Simulation summary

Crystal; System; Functional; Remark; Initial-state In 1s binding-energy shift (relative to its element's mean in the defect-free film) [eV]; Initial-state In 1s binding-energy shift (relative to the same atom without the defect) [eV]
amorphous In2O3; "In atom (bonded to 5 O; to 6 O without the defect; 3.75 Å from the defect) at an O vacancy (charge +2; the missing O was bonded to 3 In; nearest metals In at 2.3 Å, In at 2.3 Å, In at 2.6 Å, In at 3.0 Å and In at 3.5 Å)"; r²SCAN; "not checked against measurements; a learned potential made the glass; includes a lasting rearrangement of the glass; without the cell's charged background, about 0.2 eV higher per unit of positive charge; with the core hole its sign may differ"; 0.10; 0.08
non-crystalline In-Zn oxide of metal composition In:Zn = 1:1; "In atom (bonded to 6 O; 3.43 Å from the defect) at interstitial H (charge -1; as H on metal; nearest metals Zn at 1.7 Å, Zn at 1.7 Å, Zn at 2.1 Å, In at 3.4 Å and Zn at 3.5 Å)"; r²SCAN; "not checked against measurements; a learned potential made the glass; usually not the lowest form at this charge; includes a lasting rearrangement of the glass; without the cell's charged background, about 0.2 eV higher per unit of positive charge; with the core hole its sign may differ"; -0.19; 0.22
a-InGaZnO (In:Ga:Zn = 2:1:3); "In atom (neighbours O at 2.15, 2.18, 2.20 and 2.21 Å; H at 1.74 Å; nearest metal Zn at 3.00 Å; 1.74 Å from the defect) at an O vacancy holding two H (charge 0; as two H on metals; the missing O was bonded to 4 In; nearest metals In at 2.2 Å, In at 2.3 Å, In at 2.4 Å, In at 2.8 Å and Zn at 3.0 Å)"; r²SCAN; "not checked against measurements; a learned potential made the glass; with the core hole its sign may differ"; 0.17; 0.33